Computed values

a free-standing (011) film of 8 cation layers cut from polar orthorhombic (Pca21) ZrO2, polar axis c, with 1 H2O taken up on each face per 38 Å² cell; LDA on r²SCAN+rVV10 geometries (remark: not checked against measurements); energy of the crystal that it was cut from relative to the bulk monoclinic (P21/c) phase: 40.1 meV per cation
(101) surface of α-cristobalite SiO2 with 4.9 single Si-OH groups per nm², reaction O-H* + MoOCl4 → O-MoCl4(OH)*, slab cell with a surface area of 1.63 nm²; r²SCAN+rVV10; length of the new H-O bond in the product: 1.01 Å; length of the new Mo-O bond in the product: 1.87 Å
a-TiO2 with an OH site density of 4.1 sites/nm², (benzene)(1,3-cyclohexadiene)ruthenium adsorbed, cell footprint 1.46 nm², gas pressure set to 10 Pa; transition-state theory on r²SCAN+rVV10 (remark: not checked against measurements; one patch of a glass that a learned potential made); log10 of the equilibrium fractional coverage by the intact molecule, ignoring reactions (250 °C): -4.1
bimolecular gas-phase exchange TaCl5 + AlI3 → TaCl4I + AlClI2; collision-limit rate theory on ωB97M-V//ωB97X-D3(BJ) (remark: not checked against measurements; no saddle was found, and the real rate may be far lower); log10 of an upper bound on the reaction probability per collision (100 °C, high-pressure limit): -0.2; log10 of an upper bound on the reaction probability per collision (200 °C, high-pressure limit): -0.1; log10 of an upper bound on the reaction probability per collision (300 °C, high-pressure limit): -0.1; log10 of an upper bound on the reaction probability per collision (400 °C, high-pressure limit): -0.1
β-Si3N4, Ir in an interstitial position, total magnetic moment 1 μB for q = +2 and 2 μB for q = +1; HISS (remark: the carrier changes its orbital on the way; such barriers missed their lab check, and real ones can be far lower); Marcus capture barrier (hole capture at charge +1): 0.12 eV
AsH2(tBu) adsorbed on bare Cu(111), undissociated, 1.14 molecules/nm²; rev-vdW-DF2; shortest bond from adsorbate As to surface Cu: 2.39 Å
H2PO4⁻-mediated Ga–N bond scission in the GaN model cluster Ga(OH)2(H2O)-NHGa(OH)2(H2O) in water, with 3 extra explicit water molecules and 1 M etchant, route where the new group first attaches to the metal; ωB97M-V/C-PCM//B3LYP-D4 (remark: this method missed its lab check; the change with temperature is unreliable; the metal has fewer neighbors than in many solids, so may react far more easily than its film; the metal may hold too few waters; ωB97M-V's barriers on metals are below measured ones; forms with a further bridge, which can be much lower, were left out); log10 of the Eyring rate per bond in s⁻¹ (80 °C, 1 mol/L of etchant): 6.4; log10 of the Eyring rate per bond in s⁻¹ (160 °C, 1 mol/L of etchant): 7.4
Mo(CH3)Cp2Cl adsorbed on Mo(110); rev-vdW-DF2 (remark: some starts fell apart, so it may be short-lived); shortest bond from adsorbate Mo to surface Mo: 2.48 Å; shortest bond from adsorbate C to surface Mo: 2.16 Å; shortest bond from adsorbate H to surface Mo: 2.15 Å; shortest bond from adsorbate Cl to surface Mo: 2.62 Å; longest Mo-C bond length within the adsorbate: 2.48 Å; longest C-C bond length within the adsorbate: 1.51 Å
a-InGaZnO4 (low density, 4.75 g/cc), O atom (bonded to 1 In, 1 Ga and 1 Zn; 2.73 Å from the defect) at an O vacancy (charge +2; the missing O was bonded to 2 In, 1 Ga and 1 Zn; nearest metals Ga at 2.1 Å, In at 2.2 Å, In at 2.7 Å, Zn at 2.9 Å and Ga at 3.1 Å); r2SCAN (remark: such values missed their lab check; a learned potential made the glass; includes a lasting rearrangement of the glass); quadrupole coupling C_Q of ¹⁷O: 5.20 MHz; field-gradient asymmetry η: 0.15
Nb (Im-3m, cubic), isolated [111] nanowire with a diameter of 1.97 nm, made, 48-atom repeat unit; RPBE on rescaled r²SCAN geometries (remark: not checked against measurements); excess energy over the bulk crystal (0 K): 0.471 eV/atom; excess energy per nominal surface area (0 K): 2.01 J/m²
CsCl-type LiPb, single-crystalline, specularity parameter p = 0, average over crystal orientations; RPBE + a Boltzmann size-effect model (remark: not checked against measurements; its bulk resistivity comes from a calculation that missed its lab check; the phonons aren't converged; the lattice has imaginary phonons at 295 K in one or more functionals); thin-film resistivity at 295 K (5 nm thick): 25.2 μΩ cm; thin-film resistivity at 295 K (10 nm thick): 19.9 μΩ cm; thin-film resistivity at 295 K (20 nm thick): 17.4 μΩ cm; thin-film resistivity at 295 K (50 nm thick): 16.1 μΩ cm
monoclinic HfO2, substitutional Cd impurity at the Hf site, total magnetic moment 1 μB for q = -1 and 0 μB for q = -2; HSE06 (remark: one charge is never the lowest (negative U)); transition level above valence band (-1/-2): 1.10 eV; transition level below conduction band (-1/-2): 4.62 eV